DFT results

## ScAgTe2O8(100) surface (Cmmm), 10.1 Å film
DFT-PBEsol results
work function: 6.7 eV

## Mg4IrPtAl2 (P-6m2), Ag(Pt) center, 1 in 4
DFT (r2SCAN) results
density of states within about 0.4 eV of the Fermi level: 0.385 states/eV per atom

## Ca5RhPd4(110) surface (P4/mmm), 9.9 Å film
DFT (r2SCAN) results
work function: 3.1 eV

## TaW5 (C2/m)
EAM (force field) results
lowest optical phonon at the zone centre (negative if imaginary): 121.0 cm⁻¹

## V6RuCo (Pm-3), Ni(Co) center, 1 in 4
DFT (LDA) results
density of states within about 0.4 eV of the Fermi level: 0.953 states/eV per atom

## Cd6S5O (R3)
vdW-DF3-opt1 results
calculated band gap: 0.4 eV

## InAl3As3Sb (Pm), Sn(Al) center (next to 4 As), 1 in 12
r2SCAN+D3(BJ)-ATM results
calculated widest gap near the Fermi level: 0.895 eV
calculated gap between filled and empty levels: 0.000 eV

## Ca2Al2SiGeO8F2 (C2)
optB86b-vdW results
hole mass (harmonic mean over directions): 2.594 m_e

## CsRbPdH4 (P-4n2)
DFT (r2SCAN) results
remark: doubtful
hole mass (harmonic mean over directions): 8.789 m_e

## YAlGeO5 (Pbam), In(Ge) center, 1 in 4
hybrid DFT (HSE06) results
calculated widest gap near the Fermi level: 4.687 eV
calculated gap between filled and empty levels: 0.000 eV
net spin moment of the cell: 1 μB
largest spin moment on one atom: 0.218 μB

## V2Sn(101) surface (I4/mmm), 15.2 Å film
DFT (r2SCAN) results
mean distance to the nearest neighbour: 2.575 Å
distance between the film's outermost nuclei: 13.65 Å
shortest distance between two atoms: 2.398 Å

## Ba4CaTe5, slab model of the (11-20) surface, about 10 Å thick ({110} on the underlying cubic axes), with Pb for the outermost Ba
DFT-PBEsol results
electron affinity: 4.2 eV

## PtNi2Ag3O6(010) surface (C2/m), 9.0 Å film
DFT (r2SCAN) results
calculated band gap: 0.0 eV

## CaLaNiCu (Amm2)
vdW-DF-cx results
remark: doubtful: it includes the strain energy of another functional's geometry
formation energy: -0.1 eV/atom

## Ga5AlSb6 (Pm), neutral Sb vacancy (site 6 of 6), 24-atom cell, from the pure elements
DFT (LDA) results
remark: doubtful: it includes the strain energy of another functional's geometry
formation energy: 3.1 eV

## MnBiSe2I (C2/m), Sb substituting for Bi, 1 in 6
DFT-PBEsol results
remark: not the ground state
net spin moment of the cell: 30 μB
largest spin moment on one atom: 4.357 μB

## NiSiO3 (C2/c), (001) surface, 7.3 Å film
r2SCAN+rVV10 results
remark: doubtful: the cells may differ in a second way, such as a distortion that only some of them made, so their differences needn't come from the stated change
surface energy: 1.6 J/m2

## Si2GeSn(100) surface (Fmm2), 12.1 Å film, hydrogen-capped
hybrid DFT (HSE06) results
electron affinity: 3.6 eV

## Ru2Si(001) surface (C2/m), 5.4 Å film
r2SCAN+rVV10 results
remark: doubtful: it includes the strain energy of another functional's geometry
surface energy: 3.0 J/m2

## Hf2TiTaN (P4/mmm), neutral Hf-on-Ta antisite, 30-atom cell, from the pure elements
DFT-PBEsol results
formation energy: -0.1 eV

## Cu2ZnSnS4 (I-4), Sc(Sn) center, 1 in 4
r2SCAN+rVV10 results
calculated widest gap near the Fermi level: 0.707 eV
calculated gap between filled and empty levels: 0.000 eV

## LaVNiP2 (I-4m2)
DFT-PBEsol results
volume: 17 Å³/atom

## PtNiSb4(110) surface (P2/m), 6.3 Å film
DFT-PBEsol results
surface energy: 0.7 J/m2

## ZrCuGa (P-6m2)
DFT-PBEsol results
bulk modulus: 135 GPa